DFT results

| formula | system | functional | remark | binding-energy shift of the Al 2p photoemission peak from its position in the defect-free material [eV] |
|---|---|---|---|---|
| rhombohedral perovskite AlLaO₃ | Ti substituting for Al (Ti(Al)), charge +1, atom: Al with 6 O at 1.88 to 1.91 Å, 3.8 Å from the defect | PBEsol ΔSCF on r2SCAN geometries | such values missed their lab check, which had only other elements | 0.09 |